First-principles data

According to PET-MAD-S 1.6 (machine-learned potential), orthorhombic Cu2GeSe3 (space group Imm2) (+1% biaxial strain in the (001) plane, other dimensions held) has a lowest Γ-point phonon frequency excluding acoustic modes (imaginary reported as negative) of 56.69 1/cm.
At the SevenNet-0 (machine-learned potential) level, Ca3AsIBr2 (space group P4/mmm, no. 123) shows a lowest Γ-point phonon frequency excluding acoustic modes (imaginary reported as negative) of 18.50 1/cm.
At the PET-OMat-S (machine-learned potential) level, RhNiIn2 (space group Fm-3m) shows a lowest Γ-point phonon frequency excluding acoustic modes (imaginary reported as negative) of 98.53 1/cm.
At the MACE-MPA-0 (machine-learned potential) level, Hf2Ti2C (hafnium titanium carbide) (space group P-3m1, no. 164) (on the lattice of Hf2Ti2O) shows a lowest Γ-point phonon frequency excluding acoustic modes (imaginary reported as negative) of 66.49 1/cm.